DFT results

We ran PBEsol on a neutral aluminum-site vacancy (next to 1 P and 3 Sb) in GaAl4PSb4 in No. 8 (30-atom supercell, referenced to the pure elements) (remark: doubtful) and found that its E_form is 2.76 eV.
We ran MACE-MPA-0 (machine-learned potential) on neutral sulfur on the gold site in AuCu2GaS4 in No. 121 (32-atom supercell, referenced to the pure elements) and found that its E_form is 0.88 eV.
We ran r²SCAN+D3(BJ) on a neutral Al vacancy (site 1 of 2) in In3AlN4 in Pm (32-atom cell, from the pure elements) and found that its E_form is 9.17 eV.
When neutral sulfur on the selenium site in K2PbSSe in No. 2 (30-atom supercell, referenced to the pure elements) is calculated with r²SCAN, the E_form is 0.04 eV.
We ran PET-OMat-S (machine-learned potential) on a neutral tantalum-site vacancy in TaFe4Au in No. 216 (24-atom supercell, referenced to the pure elements) and found that its E_form is 3.63 eV.
We ran PBEsol on neutral carbon on the nitrogen site in Zr4CuC2N in No. 166 (32-atom supercell, referenced to the pure elements) and found that its E_form is 1.83 eV.
When neutral gold on the magnesium site (next to 2 Au, 2 Mg and 10 Zn) in Mg2AuZn3 in No. 69 (36-atom supercell, referenced to the pure elements) is calculated with MACE-MPA-0 (machine-learned potential), the E_form is 0.09 eV.
When neutral interstitial nitrogen in Pt2SnBi in No. 187 (32-atom supercell, referenced to the pure elements) is calculated with PBEsol, the E_form is 2.86 eV.
When neutral zinc on the ruthenium site in RuZnSn4 in No. 140 (24-atom supercell, referenced to the pure elements) is calculated with PBEsol, the E_form is 2.56 eV.
When a neutral Ti-on-Zn antisite in Ti4Zn in I4/mmm (25-atom cell, Ti-rich) is calculated with r²SCAN, the E_form is 0.78 eV.
We ran PBEsol on a neutral tin-site vacancy (site 1 of 2) in MgSn2HgSe4 in No. 10 (32-atom supercell, referenced to the pure elements) and found that its E_form is 0.78 eV.
When neutral vanadium on the iodine site in NbVI6 in No. 162 (24-atom supercell, referenced to the pure elements) is calculated with MACE-MPA-0+D3(BJ) (machine-learned potential), the E_form is 3.96 eV.
When a neutral La vacancy in a sheet of LaHI2 (64-atom cell, from the pure elements) is calculated with HSE06, the E_form is 10.63 eV.
We ran HSE06 on a neutral tin-site vacancy in Y2MnSnO6 in No. 146 (40-atom supercell, referenced to the pure elements) (remark: doubtful: it includes the strain energy of another functional's geometry) and found that its E_form is 4.52 eV.
When neutral barium on the indium site in Ba2SrIn in No. 99 (32-atom supercell, referenced to the pure elements) is calculated with PET-OMat-S (machine-learned potential), the E_form is 1.57 eV.
When a neutral sulfur-site vacancy in NaZnSO4F in No. 15 (32-atom supercell, referenced to the pure elements) is calculated with LDA (remark: doubtful: it includes the strain energy of another functional's geometry), the E_form is 14.22 eV.
We ran r²SCAN on neutral silicon on the carbon site in Sn2Si5C in No. 6 (32-atom supercell, referenced to the pure elements) and found that its E_form is -2.84 eV.
When neutral hafnium on the tin site in HfSnSi2O8 in No. 65 (48-atom supercell, referenced to the pure elements) is calculated with PET-OMat-S (machine-learned potential), the E_form is -5.62 eV.
When neutral tellurium on the cadmium site (site 3 of 4) in Cd4Zn2S5Te in No. 8 (24-atom supercell, referenced to the pure elements) is calculated with vdW-DF2 (remark: doubtful: it includes the strain energy of another functional's geometry), the E_form is 3.26 eV.
We ran PBEsol on a neutral cadmium-site vacancy (site 1 of 4) in Cd4Zn3S4Se3 in No. 160 (42-atom supercell, referenced to the pure elements) and found that its E_form is 3.60 eV.
When a neutral Ga-on-In antisite (site 4 of 5) in In5GaTeSe5 in P3m1 (36-atom cell, from the pure elements) is calculated with rVV10, the E_form is -0.05 eV.
We ran PET-OMat-S (machine-learned potential) on a neutral strontium-site vacancy in SrMgAgAl2 in No. 44 (25-atom supercell, referenced to the pure elements) and found that its E_form is 2.68 eV.
When a neutral germanium-site vacancy (3-fold site) in La3Pt4Ge4 in No. 71 (33-atom supercell, referenced to the pure elements) is calculated with r²SCAN, the E_form is 2.31 eV.
When a neutral S vacancy (next to 2 Sn and 1 Th) in Rb2ThSnS4 in P2/m (32-atom cell, from the pure elements) is calculated with r²SCAN, the E_form is 3.78 eV.
When a neutral silver-site vacancy in Pt5Ag in No. 123 (24-site supercell, μ_Pt at the Pt-rich limit) is calculated with MS0 (remark: doubtful: it includes the strain energy of another functional's geometry), the E_form is 1.76 eV.
When a neutral tin-site vacancy (site 2 of 3) in ordered Sn0.75Ge0.25O2 in No. 8 (36-atom supercell, referenced to the pure elements) is calculated with PBEsol, the E_form is 11.62 eV.
When neutral arsenic on the nickel site in Nb4NiAs in No. 124 (24-atom supercell, referenced to the pure elements) is calculated with PET-OMat-S (machine-learned potential), the E_form is -0.96 eV.
We ran MACE-MPA-0 (machine-learned potential) on neutral zinc on the magnesium site (site 1 of 2) in Mg2Zn4SeTe5 in No. 156 (36-atom supercell, referenced to the pure elements) and found that its E_form is 0.77 eV.
We ran r²SCAN+SOC on neutral tin on the titanium site in WTi2SnS8 in No. 12 (36-atom supercell, referenced to the pure elements) (remark: doubtful: it includes the strain energy of another functional's geometry) and found that its E_form is 3.24 eV.
We ran LDA on a neutral Sn-on-Si antisite (site 2 of 2) in SnSi2Ge3 in P21 (24-atom cell, from the pure elements) and found that its E_form is 0.21 eV.
We ran SevenNet-l3i5 (machine-learned potential) on neutral gold on the palladium site in Zr2PdAu in No. 123 (32-atom supercell, referenced to the pure elements) and found that its E_form is 0.19 eV.
When neutral gold on the indium site (next to 1 Ag, 1 Au, 3 In and 4 Ni) in Ni4AuAgIn6 in No. 10 (36-atom supercell, referenced to the pure elements) is calculated with r²SCAN, the E_form is 0.51 eV.